First-principles data

LAK on r²SCAN geometries run on a-InZnO (In:Zn = 1:3), O atom (neighbours Zn at 1.96 Å (which has 3 O), Zn at 1.98 Å (4 O), Zn at 2.05 Å (4 O), Zn at 2.18 Å (4 O); 2.46 Å from the defect) at an O vacancy (charge +1; the missing O was bonded to 4 Zn; nearest metals Zn at 1.9 Å, Zn at 2.1 Å, Zn at 2.3 Å, Zn at 2.4 Å and Zn at 3.4 Å) (remark: a learned potential made the glass; the structure isn't a minimum in HSE06; it may ionize in a larger cell; this form is never the stable one in HSE06) finished: net s spin on the atom (in its PAW sphere) = 0.008 electrons, net p spin on the atom (in its PAW sphere) = 0.043 electrons
harmonic transition-state theory on RPBE//rev-vdW-DF2 run on NH(ads) → H(ads) + N(ads) on Mo(110) at 7.1 nm⁻² NH precoverage, in-plane cell area 1.12 nm² (remark: the layer has a lower arrangement that the search missed; the layer rearranges into a higher form than its reference, and a lower one may exist; the search may have missed a lower arrangement of the layer) finished: log10 of the backward rate constant in s⁻¹ (300 °C, per site at unit coverages) = 1.3
rev-vdW-DF2 with HSE06 band edges run on c-boron nitride, Al_B defect, μ_i = μ_i(pure element) for every species (remark: not checked against measurements) finished: formation energy with Fermi level in mid gap = 2.60 eV, most stable charge with Fermi level in mid gap = 0.00 e
r²SCAN on HSE06 geometries run on α-quartz SiO2 (space group P3221), C on Si's site next to a vacancy of Si, charge -3, spin 1/2, about C1 symmetry, nucleus: C with 3 O at 1.20 to 1.35 Å, part of the defect, 6.07 Å from the atom with the most spin (remark: HSE06, which gave the structure, may spread the hole too far) finished: net spin on the atom (in its Voronoi cell) = 0.000 electrons
DFT-r2SCAN run on Cu (space group Fm-3m), free-standing 3.04 nm thick (100) film, 17 atomic layers, 300 K, current along [011] (remark: not checked against measurements) finished: ballistic conductance per width (Fermi level shifted by -0.2 eV) = 43.8 G₀/nm, ballistic conductance per width (Fermi level shifted by -0.1 eV) = 44.5 G₀/nm, ballistic conductance per width (Fermi level shifted by +0.1 eV) = 46.5 G₀/nm, ballistic conductance per width (Fermi level shifted by +0.2 eV) = 46.7 G₀/nm
RPBE//PBE0-D3(BJ) run on gas-phase reaction CF2CCHC(CF2)OH → CF2CCC(CF2)OH + H (remark: not checked against measurements) finished: reaction enthalpy at 298 K = 343.3 kJ/mol
r²SCAN+rVV10 run on otherwise H-covered 4H-SiC(000-1) with bilayer steps, reaction SiCl4(g) → SiCl3* + Cl* (dissociative adsorption; SiCl3 goes to the C atom and Cl to the Si atom) at an atom of a step's edge and the lower terrace's nearest (bare Si and bare C), 2.62 nm² cell finished: Si-C distance at the transition state (a bond that the reaction forms) = 4.00 Å, Cl-Si distance at the transition state (a bond that the reaction forms) = 2.40 Å, Si-Cl distance at the transition state (a bond that the reaction breaks) = 2.17 Å, lower bound on the transition state's imaginary frequency = 69 cm-1
RPBE//rev-vdW-DF2 run on the reaction Mo((CH3)3CN)(NH)* → Mo(NH)* + (CH3)3CN* on Mo/N-terminated β-Mo2N(001) (remark: the program warned about an electronic state; only an estimate, as no saddle converged) finished: activation barrier from the adsorbed reactant = 1.66 eV